First-principles data

compound	symmetry	functional	energy of formation [eV per atom]	experiment
In3VO7	Cmcm	r2SCAN	-2.0	-
Ag4HfTe4	I-42m	r²SCAN+rVV10	-0.3	-
BaO	P63/mmc	r²SCAN+rVV10	-2.8	BaO (Fm-3m): formation enthalpy -553.5 kJ/mol, or -2.868 eV/atom
BaCu2As2	I4/mmm	r2SCAN	-0.6	-
K3CuSe2	R-3c	r²SCAN+rVV10	-1.0	-
Ag6ZnF8	R-3	r2SCAN	-1.4	-
InCl	Cmcm	r²SCAN+rVV10	-1.0	InCl (P213): formation enthalpy -186 kJ/mol (298 K)
CaTiGe2O7	C2	r2SCAN	-2.5	-
Mg2Mn3O8	C2/m	r²SCAN+U	-2.3	-
Sr2Pt3O8	R-3m	r2SCAN	-1.5	-
Cs4Cu3F10	C2	r2SCAN	-2.4	-
MgZn2O3	Imm2	r2SCAN	-2.0	-
BaAl2SiS6	P1	r2SCAN	-1.4	-
LaRhTeO6	P-31c	r2SCAN	-1.9	-
CaPO3F·2H2O	P-1	r²SCAN+rVV10	-2.1	-
Tm2NiAs2	P63/mmc	r2SCAN	-1.4	-
ordered W0.5Mo0.5Se2	P-6m2	r²SCAN+rVV10	-0.7	-
Mn3PSe8	R-3m	r²SCAN+rVV10	-0.5	-
Ba3Te4O11	P-1	r2SCAN	-1.9	-
Ac	Fm-3m	r2SCAN	0.0	-
Zr2NiAs2	P6_3/mmc	r2SCAN	-1.1	-
Ba2CdWO6	C2/m	r2SCAN	-2.6	-
GeSb4Se7	P-3m1	r²SCAN+rVV10	-0.3	-
Sr2HfZrO6	Fm-3m	r2SCAN	-3.6	-
Mn	Im-3m	r2SCAN	0.0	Mn (β, P4332): formation enthalpy 2 kJ/mol (298 K)
K4Hf5O12	P-3m1	r2SCAN	-3.2	-
hexagonal elpasolite Cs2NaCrF6	-	r²SCAN+U	-3.1	-
Pb2LuAl3O8	Pn-3m	r2SCAN	-2.8	-
NaNbO3	R3c	r2SCAN	-2.7	NaNbO3 (orthorhombic, Pbcm): formation enthalpy -1287 kJ/mol (298 K)
NiPdPt2O6	Cmmm	r²SCAN+U	-0.8	-
CaCo2P2	I4/mmm	r2SCAN	-0.9	-
Lu4Zr3O12	P-1	r2SCAN	-3.8	-